First-principles data

[GGA-PBEsol] NaTl-type LiZn: a-axis length = 6.073 Å, density = 4.290 g/cm^3, mean nearest-neighbour distance = 2.630 Å, minimum distance between any two atoms = 2.630 Å [measured: a = 6.222 Å (NaTl type (B32))]
[PET-OMat-S (machine-learned potential)] TiAlN2 [P3m1], (11-20)-oriented surface, 4.7 Å film: surface formation energy = 1.60 J m-2
[PBE+D3] Ga2AlP3 [I-4m2], (100) surface, 3.9 Å film: calculated smallest direct gap = 2.154 eV
[DFT-LDA] elemental silver [Fm-3m]: Fermi velocity averaged over the Fermi surface = 14.29 10⁵ m/s
[GGA-PBEsol] CoPd3Ge2Si2 [Pm]: mean atomic volume = 14.7 A^3/atom
[GGA-PBEsol] MoTe2, neutral Te vacancy in a sheet, 36-atom cell, Mo-rich: defect formation enthalpy ΔH_f = 2.10 eV
[HSEsol] La4N2Se3 [Pnnm], (100)-oriented surface, 10.8 Å film: calculated smallest direct gap = 1.638 eV
[DFT-LDA] α-germanium monotelluride [R3m], (11-20)-oriented surface, 16.9 Å film: surface formation energy = 0.45 J m-2
[SCAN] Sn2Si4C3Ge3 [P3m1], neutral V_Si center (site 2 of 4), 36-atom cell, from the pure elements (remark: doubtful: it includes the strain energy of another functional's geometry): defect formation enthalpy ΔH_f = 2.00 eV
[revTPSS] ordered AlP0.75As0.25 [Pm], neutral Al_P center (site 1 of 3), 32-atom cell: cell spin magnetic moment = 2 μB, maximum spin magnetic moment on a single atom = 0.165 μB
[DFT-LDA] Al2CS [R3m], (11-20) surface, 6.9 Å film: electron affinity (EA) = 3.85 eV
[PW91] In2GaSb3 [Imm2], (010)-oriented surface, 20.7 Å film: surface formation energy = 0.42 J m-2
[DFT-LDA] MgAg2 [Immm], (001)-oriented surface, 17.7 Å film: calculated band gap E_g = 0.00 eV
[DFT-LDA] PtNiSi2 [P4mm], (110)-oriented surface, 9.2 Å film: mean nearest-neighbour distance = 2.330 Å, film thickness measured between the outermost atomic centers = 7.066 Å, minimum distance between any two atoms = 2.260 Å
[vdW-DF-C09] Pb5SSe2Te2 [R3m], (11-20)-oriented surface, 4.4 Å film (remark: doubtful: it includes the strain energy of another functional's geometry): surface formation energy = 0.42 J m-2
[GGA-PBEsol] vanadium disilicide, (0001)-oriented film, about 8 Å thick: N(E) within ~0.2 eV of E_F = 0.671 states/eV per atom, near-E_F spin polarization = -4.84 %, maximum spin magnetic moment on a single atom = 0.927 μB
[rSCAN] ordered In0.8Ga0.2As [Imm2] (remark: doubtful: it includes the strain energy of another functional's geometry): formation energy = -0.39 eV atom⁻¹
[GGA-PBEsol] wurtzite lithium bromide, neutral V_Li center, 36-atom cell: cell spin magnetic moment = 1 μB, maximum spin magnetic moment on a single atom = 0.126 μB
[r²SCAN] Ni3Zn3Ge2 [Pmm2], Si_Ge center (site 1 of 2), 25% Si: a-axis length = 4.249 Å, cell parameter along the b axis = 5.303 Å, cell parameter along the c axis = 4.443 Å, ⟨d⟩ from the doped site to its 12 NNs = 2.570 Å, change in average atomic volume = -1.386 %
[revPBE] NaBiO2 [C2/c], (001)-oriented surface, 9.6 Å film: ionization potential = 4.19 eV
[optB86b-vdW] CsCl-type rhodium aluminide, (110)-oriented surface, 8.5 Å film: N(E) within ~0.2 eV of E_F = 0.423 states/eV per atom
[PET-OMAD-S (machine-learned potential)] ordered In0.25Ga0.75Sb [P-43m]: mean atomic volume = 30.0 A^3/atom
[DFT-LDA] TiSnO4 [Cmmm], (010)-oriented surface, 6.7 Å film: electron affinity (EA) = 5.38 eV
[rev-vdW-DF2] SnGeSSe [P21/m], freestanding sheet, 2 layers: mean nearest-neighbour distance = 2.556 Å, out-of-plane distance between the outermost atoms = 19.52 Å, average interlayer spacing = 11.30 Å